First-principles data

| formula | symmetry | system | theory | result |
|---|---|---|---|---|
| trigonal Ti2VCN2 | P-3m1 | - | SevenNet-0 (machine-learned potential) | minimum optical phonon frequency ω_min at the Γ point (imaginary modes negative) 105.0 cm^-1 |
| orthorhombic ordered Ga0.8Al0.2As | Imm2 | - | SevenNet-0 (machine-learned potential) | minimum optical phonon frequency ω_min at the Γ point (imaginary modes negative) 60.96 cm^-1 |
| beta-NaS | - | under biaxial strain of +3% in the (11-20) plane, other dimensions fixed | DFT-PBEsol | minimum optical phonon frequency ω_min at the Γ point (imaginary modes negative) 54.99 cm^-1 |
| tetragonal TaSiAs | P4/nmm | - | DFT-PBEsol | minimum optical phonon frequency ω_min at the Γ point (imaginary modes negative) 93.56 cm^-1 |
| monoclinic ordered InP0.25As0.25Sb0.5 | Cm | - | PET-OMAD-S (machine-learned potential) | minimum optical phonon frequency ω_min at the Γ point (imaginary modes negative) 32.39 cm^-1 |
| dhcp Al | P63/mmc | +0.75% shear strain between [1-100] and [11-20] | EAM (force field) | minimum optical phonon frequency ω_min at the Γ point (imaginary modes negative) 74.50 cm^-1 |
| hexagonal CdS | - | - | SevenNet-l3i5 (machine-learned potential) | minimum optical phonon frequency ω_min at the Γ point (imaginary modes negative) 40.47 cm^-1 |
| orthorhombic Sr2PdO3 | Immm | - | DFT-PBE | minimum optical phonon frequency ω_min at the Γ point (imaginary modes negative) -141.4 cm^-1 |
| tetragonal ordered Ge0.5Si0.5O2 | I-4m2 | - | rigid-ion Morse (force field) | minimum optical phonon frequency ω_min at the Γ point (imaginary modes negative) 250.6 cm^-1 |
| hexagonal InS | P63/mmc | at the lattice parameters of InSe | PBE+D3(BJ) | minimum optical phonon frequency ω_min at the Γ point (imaginary modes negative) 13.35 cm^-1 |
| rhombohedral Bi2P2S3 | R-3m | - | RPBE | minimum optical phonon frequency ω_min at the Γ point (imaginary modes negative) -117.5 cm^-1 |
| Heusler AuCuZn2 | - | - | PBE+D3 | minimum optical phonon frequency ω_min at the Γ point (imaginary modes negative) 105.0 cm^-1 |
| hexagonal KSn2AsBr2 | P-6m2 | - | rev-vdW-DF2 | minimum optical phonon frequency ω_min at the Γ point (imaginary modes negative) 46.58 cm^-1 |
| alpha-GeTe | R3m | -2.4% biaxial strain in the (0001) plane, other dimensions held | DFT-PBEsol | minimum optical phonon frequency ω_min at the Γ point (imaginary modes negative) 89.51 cm^-1 |
| tetragonal ZrGeTe | P4/nmm | uniaxial strain ∥ [001]: -2.4% | r2SCAN+rVV10 | minimum optical phonon frequency ω_min at the Γ point (imaginary modes negative) 84.53 cm^-1 |
| rhombohedral ordered In0.5Ga0.5Se | R3m | - | PBE+D3(BJ) | minimum optical phonon frequency ω_min at the Γ point (imaginary modes negative) 44.24 cm^-1 |
| cubic Be4PdZn | F-43m | - | PET-OMat-S (machine-learned potential) | minimum optical phonon frequency ω_min at the Γ point (imaginary modes negative) 178.9 cm^-1 |
| orthorhombic Na2NiO2 | Immm | uniaxial strain ∥ [100]: +1% | DFT-PBEsol | minimum optical phonon frequency ω_min at the Γ point (imaginary modes negative) 140.3 cm^-1 |
| 2H-Ag | - | -1.2% (10-10) biaxial strain | DFT-PBEsol | minimum optical phonon frequency ω_min at the Γ point (imaginary modes negative) 74.59 cm^-1 |
| Hf2Si | R-3m | on the lattice of Ti2Si | rev-vdW-DF2 | minimum optical phonon frequency ω_min at the Γ point (imaginary modes negative) 166.8 cm^-1 |
| tetragonal ordered HgCl0.5I0.5 | I4mm | - | DFT (LDA) | minimum optical phonon frequency ω_min at the Γ point (imaginary modes negative) 24.68 cm^-1 |
| cubic Sc3BSn | Pm-3m | uniaxial strain ∥ [111]: +1% | DFT (LDA) | minimum optical phonon frequency ω_min at the Γ point (imaginary modes negative) 124.4 cm^-1 |
| Cs4RhPtF12 | P-3m1 | - | SevenNet-l3i5 (machine-learned potential) | minimum optical phonon frequency ω_min at the Γ point (imaginary modes negative) 29.64 cm^-1 |
| tetragonal GePbCSn | P-4m2 | - | PET-OMat-S (machine-learned potential) | minimum optical phonon frequency ω_min at the Γ point (imaginary modes negative) 39.88 cm^-1 |
| hexagonal Pb6SSe4Te | P-6m2 | - | DFT-PBE | minimum optical phonon frequency ω_min at the Γ point (imaginary modes negative) 16.92 cm^-1 |
| orthorhombic ordered Ge0.4Sn0.6O2 | Cmmm | - | DFT-PBE | minimum optical phonon frequency ω_min at the Γ point (imaginary modes negative) 72.41 cm^-1 |
| monoclinic Ge11Sn | Cm | - | SevenNet-0 (machine-learned potential) | minimum optical phonon frequency ω_min at the Γ point (imaginary modes negative) 40.74 cm^-1 |
| SnSSe | - | sheet, -0.8% biaxial strain in its plane | DFT-PBEsol | minimum optical phonon frequency ω_min at the Γ point (imaginary modes negative) 135.4 cm^-1 |
| monoclinic WCr2B3 | C2/m | - | SevenNet-0 (machine-learned potential) | minimum optical phonon frequency ω_min at the Γ point (imaginary modes negative) 95.69 cm^-1 |
| tetragonal ScZnAlC2 | P-4m2 | - | DFT-PBEsol | minimum optical phonon frequency ω_min at the Γ point (imaginary modes negative) 78.22 cm^-1 |
| hexagonal ordered BiIn0.5Ga0.5O3 | P-6m2 | - | DFT-PBEsol | minimum optical phonon frequency ω_min at the Γ point (imaginary modes negative) 45.88 cm^-1; average high-frequency dielectric constant 5.978 |
| ScRh3C | Pm-3m | on the lattice of ErRh3C | DFT-PBEsol | minimum optical phonon frequency ω_min at the Γ point (imaginary modes negative) 123.6 cm^-1 |